Computed values

crystal, space group, case, method, remark, result
"Ge(100)-(2×1):H,SH (one of each per dimer, SH at the same end of every dimer in a row)", -, "band of the rock of CH3 bonded to N (the 2nd highest in wavenumber of 3 such; 3 modes per cell) at the reacting site after the step S-H* + Hf(NMe2)4 → S-Hf(NMe2)3* + HNMe2, 1.3 nm² cell", rev-vdW-DF2, the product may have lower forms, intensity-weighted band centre (harmonic) 1113 cm-1
IrSi (iridium monosilicide), #62, yttrium substituting for iridium, r2SCAN, -, Bader charge on Y 1.64 e; local magnetic moment on Y 0 μB; V_rel 15.7 Å^3; closest Y-Si contact 2.69 Å; closest Y-Ir contact 2.78 Å
W, Pm-3n, "P migration by the interstitial mechanism, under 1 bar each of PH3 and H2, as if the solution stayed dilute and no compound formed", RPBE + harmonic transition-state theory on rescaled r2SCAN geometries and vibrations, not checked against measurements, log₁₀ of the permeability Φ (atoms m⁻¹ s⁻¹) at 100 °C -34.6; log₁₀ of the permeability Φ (atoms m⁻¹ s⁻¹) at 400 °C -8.9; log₁₀ of the permeability Φ (atoms m⁻¹ s⁻¹) at 800 °C 3.1
substitutional Ta at a site 5.2 Å below the Mo(111) surface, -, -, BEEF-vdW on rescaled rev-vdW-DF2 geometries, the same calculation in rev-vdW-DF2 missed its lab check on pure metals, formation energy of substitutional Ta on the Mo site (referenced to the elemental solids) -0.37 eV
CoSi₂ (cobalt disilicide), #225, bismuth substituting for silicon, PBEsol on r2SCAN geometries, not checked against measurements, "defect formation energy of dissolved Bi, chemical potentials fixed by bulk Bi and bulk Si 3.32 eV"
"reconstructed amorphous Al₂O₃ with OH, plus 0.9 HF per nm²", -, "recoil ejection of AlF(OH) from the surface, kick along the outward normal to the group AlF(OH) as a whole, which has 2 Al-O bonds to the surface and whose Al lies 2.05 Å below the highest atom, 1.11 nm² cell at 0 K", r2SCAN+rVV10 on r2SCAN geometries, not checked against measurements; a learned potential made the glass, neutral AlF(OH) removal energy at frozen geometry 8.81 eV
"(OH + H)/Si₀.₅Ge₀.₅(100) (one Si–OH and one Ge–H per dimer, alternate sides of the row)", -, "etch step (*Ge)2(*GeH)Si(OH) + HF(g) + HF(g) → (*Ge)(*GeH)SiF(OH) + *GeH + HF(g) (HF breaking the Si-Ge back bond, with a second HF as the proton's relay), at the Si that starts bonded to O at 1.66, Ge at 2.39, Ge at 2.39 and Ge at 2.46 Å, whose 2.39 Å bond breaks, 1.22 nm² cell", HSE06-D3(BJ)//r2SCAN+rVV10, r2SCAN+rVV10 missed its lab check on barriers; one random arrangement of the alloy, energy barrier from the adsorbed reactants to the transition state 1.67 eV; E(TS) − E(separated reactants) 0.37 eV; reverse barrier height measured from the adsorbed product state 1.19 eV
ordered Ga₀.₇₅Al₀.₂₅P, #215, "cobalt substituting for gallium, an ordered alloy", r2SCAN, this charge state isn't settled, "Q_Bader(Co), q = 0 0.53 e"
"In₂O₃(111) (bixbyite, clean surface)", -, "surface O atom (bonded to H and 3 In; 0.1 Å above the adsorbate-free surface's top heavy atom) beside reacted HCOOH (split into CHO2 (on In) and H (on O)), coverage 0.56 per nm²", HSE06 ΔSCF on r2SCAN+rVV10 geometries, other products may be lower, "O 1s core ionization energy (relative to the vacuum level of the surface with no adsorbate, calibrated using one experimental peak) 536.99 eV; O 1s relative binding energy (substrate line set to zero) 2.08 eV"
adsorbate-free Rh(111), -, "band of the Rh-C stretch of C bonded to Ni, O and Rh (mixed with the skeletal bend at Ni bonded to three C and three Rh; one mode per cell) at the reacting site after the step Ni(CO)4 → Ni(CO)3* + CO*, 1.0 nm² cell", PBEsol, such values missed their lab check in r2SCAN+rVV10; the product may have lower forms, harmonic normal-mode frequency 451 cm-1
amorphous indium gallium zinc oxide with an atomic ratio of In:Ga:Zn = 10:1:1, -, "In atom (bonded to 4 O; to 5 O without the defect; 2.49 Å from the defect) at an O vacancy holding one H (charge +1; as H on metal; the missing O was bonded to 3 In and 1 Ga; nearest metals Ga at 1.8 Å, In at 2.2 Å, In at 2.5 Å, In at 2.8 Å and In at 3.6 Å)", r2SCAN, "such values missed their lab check, which had only other elements; a learned potential made the glass; the structure isn't a minimum in HSE06", ¹¹⁵In C_Q 246 MHz; EFG tensor asymmetry 0.43
wurtzite aluminum nitride, -, "aluminum monovacancy next to hafnium substituting for aluminum, charge +1, spin 3/2, about Cs symmetry, nucleus: Al with 4 N at 1.87 to 1.89 Å, 1.89 Å from the atom with the most spin, mean of 2 alike", HSE06, the ground state is unsure; the isotropic part lacks core polarization, principal ²⁷Al hyperfine coupling of smallest magnitude -7.51 MHz; ²⁷Al principal hyperfine constant A_ii (middle in magnitude) -8.82 MHz; ²⁷Al principal hyperfine constant A_ii (largest in magnitude) -9.01 MHz
6-atom ruthenium nucleus on the clean monoclinic WO₃(001) surface, -, unreacted with the surface, HSE06+D3(BJ)//r2SCAN+rVV10, the same calculation in r2SCAN+rVV10 missed its lab check; may include a change of the surface itself; the program warned about an electronic state; the flat form isn't level, heaped or upright minus flat-lying energy difference -2.54 eV
the gas-phase protolysis SiH2Cl2 + PH3 → PH2SiHCl2 + H2, -, -, ωB97X-D3(BJ), -, length of the newly formed Si–P bond in the first product 2.22 Å; Mayer bond order of the first product's new silicon–phosphorus bond 1.09; Hirshfeld atomic charge of silicon in product 1 0.29 e; new H-H bond length (product 2) 0.76 Å; bond order (Mayer) of the H-H bond created in the second product 1.00
one CH4 molecule on free-standing pristine hexagonal bilayer SiO2, -, in its well within the opening, r2SCAN+rVV10, -, "opening enlargement, mean lateral displacement of the nearest O atoms away from the guest 0.07 Å"
W self-diffusion along the coherent interface of W(001) with TiN(001), -, "matched at 1:1 surface cells, rotated by 0°, TiN strained by 5.9% and 5.9%", r2SCAN, this method missed its lab check; an idealized interface, vacancy formation energy E_v^f (W) 3.08 eV; E^f_SIA (W) 7.50 eV
HCOOH(ads) → HCOO(ads) + H(ads) on Ru(0001) at a CH₃ precoverage of 5.9 nm⁻², -, 1.02 nm² cell, RPBE//rev-vdW-DF2, any barrier to entering the layer is left out, saddle-point energy with respect to the gaseous reactant 0.25 eV
RuAl (ruthenium aluminide), #221, "Ga solute, rich limits set by the pure elements or spontaneous vacancies, ignoring other compounds", optB86b-vdW on r2SCAN geometries, the same calculation in r2SCAN missed its lab check; this route is in doubt, "equilibrium activation energy for diffusion by the Ru vacancy mechanism, relative to its most stable site (Ru-rich limit) 4.81 eV; Q (V_Al mechanism, equilibrium, Ru-rich, from the most stable site) 5.34 eV; Q (V_Ru mechanism, equilibrium, Al-rich, from the most stable site) 2.54 eV; equilibrium activation energy for diffusion by the Al vacancy mechanism, relative to its most stable site (Al-rich limit) 8.10 eV"
HfZrO4, Pc, "Al on Zr's site next to Y on Zr's site, polar orthorhombic phase, Hf and Zr in alternate (001) planes, charge 0, atom: O with 1 O at 1.50 Å, 1 Al at 1.88 Å and 1 Hf at 2.31 Å, 1.9 Å from the defect", r2SCAN ΔSCF, such values missed their lab check, "initial-state component of the oxygen 1s XPS chemical shift, referenced to the same crystallographic site in the defect-free host 2.56 eV"
surface-fluorinated rutile-type SnO₂(110) with an areal F density of 9.3 nm⁻², -, "reaction Sn(C2H5)4* → Sn vacancy + Sn(C2H5)4(g) at a top Sn atom (originally bonded to 5 O and 1 F), 1.29 nm² cell", HSE06-D3(BJ)//r2SCAN+rVV10, not checked against measurements; a state may be metastable; sensitive to the slab's thickness, ΔE_des of the etch product 1.18 eV
reaction Si2H6* → 2 SiH3* on Ni/Si-terminated NiSi(111) precovered with 1.9 dmap per nm², -, "1.54 nm² cell, dmap: 1-dimethylamino-2-propoxide", r2SCAN+rVV10//rev-vdW-DF2, not checked against measurements; an adsorbed state may be short-lived; the layer has a lower arrangement that the search missed, ΔE_rxn (species adsorbed separately) -1.63 eV
As₂Se₃ in non-crystalline form, -, "one H2 molecule, at one cell's bottleneck, centred 2.39 Å from the nearest atom of the undisturbed glass, closest contact H to Se 2.46 Å", PBE0-D3(BJ) on r2SCAN+rVV10 geometries, "not checked against measurements; a learned potential made the glass; a lower path may be missing; the top is approximate, as no saddle converged", "overall permeation barrier along the optimal minimum-energy path (MEP) through the glass, referenced to the isolated gas species 0.29 eV; diffusion barrier (highest point on the lowest-barrier path through the glass, relative to the lowest-energy site) 0.45 eV"
As at the coincidence interface of Cu(111) with bcc Ta(110), -, "one solute atom per 0.78 nm², matched at 14:10 surface cells, rotated by 10.2°, Ta strained by 3.1% and -2.7%", RPBE, "the same calculation in r2SCAN missed its lab check; an idealized interface, with no sites tried inside the Ta; the conductor would break within itself first", "ΔW_sep per solute atom (Rice-Wang), solute on the Cu fracture surface, negative for embrittlement -0.40 eV"
amorphous Ga-Zn oxide (Ga:Zn = 1:1), -, "O atom (bonded to 3 Ga at 1.88 to 1.90 Å), defect-free, quenched sample 3", HSE06 on r2SCAN geometries, such values missed their lab check; a learned potential made the glass, ¹⁷O quadrupole coupling constant (C_Q) 5.50 MHz